Simulation summary

## rhombohedral Cu4SrP2 (R-3m)
r2SCAN+rVV10 results
formation energy from the elements: -0.5 eV atom⁻¹